Simulation summary

- tetragonal LaRuGe3 (I4mm), point defect V_{La}[0], 25 atoms/cell: rev-vdW-DF2 density of states within about 0.4 eV of the Fermi level 0.500 states/eV per atom